When BaSn3O4 (P-62c) is calculated with PBEsol, with HSE06's band energies, the μ(m*$_{DOS}$/m$_{0}$)^(3/2) for electrons is 21 cm²/(V s) and the electron mobility μ$_{n}$ parallel to c (tetragonal, trigonal or hexagonal symmetry) is 32 cm²/(V s).
When Ag1 Ba1 P1 (P6$_{3}$/mmc, No. 194) is calculated with PBEsol, with HSE06's band energies, the μ(m*$_{DOS}$/m$_{0}$)^(3/2) for electrons is 110 cm²/(V s), the electron mobility μ$_{n}$ parallel to c (tetragonal, trigonal or hexagonal symmetry) is 46 cm²/(V s) and the electron valley factor is 3.0.